First-principles data

With LAK on r2SCAN geometries, we obtain for an O atom (bonded to 2 In and 1 Ga; 2.56 Å from the defect) at interstitial H (charge +1; as a hydroxyl; nearest metals Zn at 2.3 Å, Zn at 2.4 Å, In at 2.5 Å, Ga at 2.7 Å and Ga at 3.4 Å) in amorphous InGaZnO₄ with a low mass density of 5.53 g cm⁻³ (remark: such values missed their lab check; a learned potential made the glass) an oxygen-17 quadrupolar coupling C_Q of 4.11 MHz. Calculations on an O atom (bonded to 2 In, 1 Ga and 1 Zn at 1.94 to 2.22 Å) in amorphous In-Ga-Zn oxide (In:Ga:Zn = 2:1:1) (defect-free, quenched sample 1) with r2SCAN with semicore states (remark: such values missed their lab check; a learned potential made the glass; the sign means little, as η is near 1) yield an oxygen-17 quadrupolar coupling C_Q of 2.17 MHz. With HSE06 on r2SCAN geometries, we obtain for an O atom (bonded to 2 In and 2 Zn at 1.98 to 2.34 Å) in amorphous indium zinc oxide with an atomic In:Zn ratio of 5:1 (pristine structure from quench run 1) (remark: such values missed their lab check; a learned potential made the glass) an oxygen-17 quadrupolar coupling C_Q of 3.03 MHz. With LAK on r2SCAN geometries, we obtain for an O atom (bonded to 2 Ga and 1 Zn; 3.65 Å from the defect) at an O vacancy holding one H (charge +1; as H on metal; the missing O was bonded to 1 In, 1 Ga and 1 Zn; nearest metals Ga at 1.8 Å, Zn at 1.9 Å, In at 2.2 Å, In at 3.5 Å and Ga at 3.5 Å) in amorphous In-Ga-Zn oxide (In:Ga:Zn = 2:1:2) (remark: such values missed their lab check; a learned potential made the glass) an oxygen-17 quadrupolar coupling C_Q of 4.13 MHz. Calculations on an O atom (bonded to 2 Ga and 1 Zn; 3.69 Å from the defect) at an O vacancy holding two H (charge 0; as two H on metals; the missing O was bonded to 1 Ga and 3 Zn; nearest metals Ga at 1.8 Å, Zn at 2.0 Å, Zn at 2.2 Å, Zn at 2.2 Å and Ga at 3.0 Å) in amorphous In-Ga-Zn oxide (In:Ga:Zn = 1:3:2) with HSE06 on r2SCAN geometries (remark: such values missed their lab check; a learned potential made the glass) yield an oxygen-17 quadrupolar coupling C_Q of 4.88 MHz. With LAK on r2SCAN geometries, we obtain for an O atom (bonded to 1 In and 2 Ga at 1.79 to 2.18 Å) in amorphous oxide with a metal composition of In:Ga:Zn = 1:4:1 (pristine structure from quench run 2) (remark: such values missed their lab check; a learned potential made the glass) an oxygen-17 quadrupolar coupling C_Q of 4.56 MHz. Calculations on an O atom (neighbours Ga at 1.87 Å (which has 3 O), Zn at 1.98 Å (4 O), In at 2.28 Å (5 O), In at 2.57 Å (6 O); 2.77 Å from the defect) at an O vacancy holding two H (charge 0; as two H on metals; the missing O was bonded to 2 Ga and 1 Zn; nearest metals Zn at 1.9 Å, Ga at 1.9 Å, Ga at 2.1 Å, Ga at 3.0 Å and Ga at 3.1 Å) in amorphous In-Ga-Zn oxide (In:Ga:Zn = 1:1:4) with r²SCAN (remark: such values missed their lab check; a learned potential made the glass; includes a lasting rearrangement of the glass) yield an oxygen-17 quadrupolar coupling C_Q of 2.11 MHz and an electric field gradient asymmetry parameter of 0.81. Calculations on an O atom (bonded to 2 Ga and 1 Zn; 2.52 Å from the defect) at interstitial H (charge -1; as a hydroxyl; nearest metals Ga at 2.3 Å, Zn at 2.3 Å, In at 2.6 Å, Ga at 2.8 Å and Ga at 3.0 Å) in amorphous oxide with a metal composition of In:Ga:Zn = 1:2:1 with HSE06 on r2SCAN geometries (remark: such values missed their lab check; a learned potential made the glass; it may ionize in a larger cell; metals trap two of the electrons, and in HSE06 such forms are almost never as stable as charge +1) yield an oxygen-17 quadrupolar coupling C_Q of 5.94 MHz. With r²SCAN, we obtain for an O atom (bonded to 3 Ga; 3.74 Å from the defect) at interstitial H (charge +1; as a hydroxyl; nearest metals Ga at 2.5 Å, Zn at 2.6 Å, Ga at 2.8 Å, Ga at 3.4 Å and Zn at 3.5 Å) in amorphous gallium zinc oxide with an atomic Ga:Zn ratio of 5:1 (remark: such values missed their lab check; a learned potential made the glass; includes a lasting rearrangement of the glass) an oxygen-17 quadrupolar coupling C_Q of 5.60 MHz and an electric field gradient asymmetry parameter of 0.62. Calculations on an O atom (bonded to 1 Ga and 3 Zn at 1.85 to 2.43 Å) in amorphous gallium zinc oxide with an atomic Ga:Zn ratio of 1:1 (pristine structure from quench run 1) with HSE06 on r2SCAN geometries (remark: such values missed their lab check; a learned potential made the glass) yield an oxygen-17 quadrupolar coupling C_Q of 4.16 MHz. Calculations on an O atom (bonded to 2 In and 1 Ga; 3.92 Å from the defect) at an O vacancy (charge +2; the missing O was bonded to 1 In and 3 Zn; nearest metals Zn at 2.2 Å, In at 2.4 Å, Zn at 2.8 Å, Ga at 3.0 Å and Zn at 3.0 Å) in amorphous oxide with a metal composition of In:Ga:Zn = 1:3:6 with r²SCAN (remark: such values missed their lab check; a learned potential made the glass) yield an oxygen-17 quadrupolar coupling C_Q of 4.39 MHz and an electric field gradient asymmetry parameter of 0.46. With HSE06 on r2SCAN geometries, we obtain for an O atom (bonded to 1 In and 3 Zn; 2.91 Å from the defect) at an O vacancy holding one H (charge -1; as H on metal; the missing O was bonded to 1 In and 3 Zn; nearest metals Zn at 1.6 Å, Zn at 1.8 Å, In at 2.0 Å, Zn at 2.2 Å and Zn at 3.1 Å) in amorphous oxide with a metal composition of In:Ga:Zn = 5:1:6 (remark: such values missed their lab check; a learned potential made the glass; it may ionize in a larger cell; metals trap two of the electrons, and in HSE06 such forms are almost never as stable as charge +1) an oxygen-17 quadrupolar coupling C_Q of 2.71 MHz.